[HSE06 on r²SCAN geometries] P63mc phase of ZnO incorporating 2.6×10²¹ Ga atoms per cm³ in place of 6.25% of its Zn atoms, periodic dopants in the neutral charge state, lattice vectors of the r2SCAN-relaxed undoped host, spin-orbit effects omitted (remark: this method missed its lab check): theoretical change in the band gap (undoped host with as many electrons in jellium) = -0.273 eV, rise of the absorption edge (undoped host with as many electrons in jellium) = 1.819 eV, optical effective mass (undoped host with as many electrons in jellium) = 0.531 m_e, unscreened plasma energy (undoped host with as many electrons in jellium) = 2.62 eV
[HSE06 on r²SCAN geometries] P-site-doped InP (F-43m) with 6.1×10²⁰ Ge atoms per cm³ (3.12% of that sublattice), periodically arranged neutral impurities, cell dimensions from r2SCAN+rVV10 for the undoped crystal, no spin-orbit interaction (remark: this method missed its lab check): theoretical change in the band gap (undoped host with as many holes in jellium) = -0.007 eV, rise of the absorption edge (undoped host with as many holes in jellium) = 0.332 eV, optical effective mass (undoped host with as many holes in jellium) = 0.495 m_e, unscreened plasma energy (undoped host with as many holes in jellium) = 1.31 eV
[TASK on r²SCAN geometries] Ge-site-doped SiGe (F-43m) with 2.2×10²⁰ B atoms per cm³ (0.926% of that sublattice), ordered alloy, neutral dopants in a periodic supercell, undoped r2SCAN lattice parameters, without SOC (remark: the same calculation in HSE06 missed its lab check): theoretical change in the band gap (undoped host with as many holes in jellium) = 0.005 eV, optical effective mass (undoped host with as many holes in jellium) = 0.264 m_e, unscreened plasma energy (undoped host with as many holes in jellium) = 1.06 eV
[LAK on r²SCAN+rVV10 geometries] 2H-WS₂:P (P63/mmc, [P] = 3.7×10²⁰ cm⁻³, 1% of S sites), non-SOC calculation, bulk layered phase, ordered array of charge-neutral dopants, undoped lattice constants from r2SCAN+rVV10 (remark: the same calculation in HSE06 missed its lab check): theoretical change in the band gap (undoped host with as many holes in jellium) = 0.002 eV, optical effective mass (undoped host with as many holes in jellium) = 0.693 m_e, unscreened plasma energy (undoped host with as many holes in jellium) = 0.856 eV
[LAK on r²SCAN geometries] Si-site-doped SiGe (F-43m) with 7.3×10²⁰ Al atoms per cm³ (3.12% of that sublattice), ordered alloy, neutral dopants in a periodic supercell, undoped r2SCAN lattice parameters, without SOC (remark: the same calculation in HSE06 missed its lab check): theoretical change in the band gap (undoped host with as many holes in jellium) = 0.015 eV, optical effective mass (undoped host with as many holes in jellium) = 0.335 m_e, unscreened plasma energy (undoped host with as many holes in jellium) = 1.74 eV
[LAK on r²SCAN geometries] As-site-doped GaAs (F-43m) with 3.4×10²⁰ Ge atoms per cm³ (1.56% of that sublattice), periodic dopants in the neutral charge state, lattice vectors of the r2SCAN-relaxed undoped host, spin-orbit effects omitted (remark: the same calculation in HSE06 missed its lab check): theoretical change in the band gap (undoped host with as many holes in jellium) = 0.000 eV, rise of the absorption edge (undoped host with as many holes in jellium) = 0.281 eV, optical effective mass (undoped host with as many holes in jellium) = 0.411 m_e, unscreened plasma energy (undoped host with as many holes in jellium) = 1.07 eV
[HSE06 on r²SCAN geometries] ZnO (P63mc) with H on 6.25% of the O sites (2.6×10²¹ cm⁻³), periodic array of neutral dopants, at the undoped r2SCAN lattice, site symmetry 3m, no spin-orbit coupling (remark: this method missed its lab check; another form is close in energy, and other methods may prefer it): theoretical change in the band gap (undoped host with as many electrons in jellium) = -0.273 eV, rise of the absorption edge (undoped host with as many electrons in jellium) = 1.819 eV, optical effective mass (undoped host with as many electrons in jellium) = 0.531 m_e, unscreened plasma energy (undoped host with as many electrons in jellium) = 2.62 eV
[TASK on r²SCAN geometries] Hf-doped InGaZnO₄ (R3m, 11.1% of In sites substituted, 1.4×10²¹ cm⁻³), crystalline, separate Ga and Zn layers, periodic dopants (q = 0, site sym. m), undoped r2SCAN cell, w/o SOC (remark: the same calculation in HSE06 missed its lab check; another form is close in energy, and other methods may prefer it): theoretical change in the band gap (undoped host with as many electrons in jellium) = -0.034 eV, rise of the absorption edge (undoped host with as many electrons in jellium) = 1.243 eV, optical effective mass (undoped host with as many electrons in jellium) = 0.473 m_e, unscreened plasma energy (undoped host with as many electrons in jellium) = 1.99 eV
[LAK on r²SCAN geometries] Ga-site-doped GaAs (F-43m) with 8.1×10²⁰ Be atoms per cm³ (3.7% of that sublattice), periodic dopants in the neutral charge state, lattice vectors of the r2SCAN-relaxed undoped host, spin-orbit effects omitted (remark: the same calculation in HSE06 missed its lab check): theoretical change in the band gap (undoped host with as many holes in jellium) = 0.000 eV, rise of the absorption edge (undoped host with as many holes in jellium) = 0.453 eV, optical effective mass (undoped host with as many holes in jellium) = 0.433 m_e, unscreened plasma energy (undoped host with as many holes in jellium) = 1.61 eV
[TASK on r²SCAN geometries] F-43m 3C-SiC with B impurities filling 3.12% of the Si sites (N_B = 1.5×10²¹ cm⁻³), periodic dopants in the neutral charge state, lattice vectors of the r2SCAN-relaxed undoped host, spin-orbit effects omitted (remark: the same calculation in HSE06 missed its lab check): theoretical change in the band gap (undoped host with as many holes in jellium) = 0.041 eV, optical effective mass (undoped host with as many holes in jellium) = 0.678 m_e, unscreened plasma energy (undoped host with as many holes in jellium) = 1.75 eV
[HSE06 on r²SCAN geometries] InP (space group F-43m) doped with Si to 1.2×10²¹ cm⁻³ (6.25% substitution of P), periodically arranged neutral impurities, cell dimensions from r2SCAN+rVV10 for the undoped crystal, no spin-orbit interaction (remark: this method missed its lab check): theoretical change in the band gap (undoped host with as many holes in jellium) = -0.009 eV, rise of the absorption edge (undoped host with as many holes in jellium) = 0.531 eV, optical effective mass (undoped host with as many holes in jellium) = 0.523 m_e, unscreened plasma energy (undoped host with as many holes in jellium) = 1.80 eV
[TASK on r²SCAN geometries] β-Ga₂O₃:Ge (C2/m) with [Ge] = 3.2×10²¹ cm⁻³ (8.33% of the Ga sites), neutral dopants periodically arranged on Cs sites with 4-fold oxygen coordination, undoped lattice constants from r2SCAN, SOC omitted (remark: the same calculation in HSE06 missed its lab check; another form is close in energy, and other methods may prefer it): theoretical change in the band gap (undoped host with as many electrons in jellium) = -0.112 eV, rise of the absorption edge (undoped host with as many electrons in jellium) = 1.733 eV, optical effective mass (undoped host with as many electrons in jellium) = 0.593 m_e, unscreened plasma energy (undoped host with as many electrons in jellium) = 2.72 eV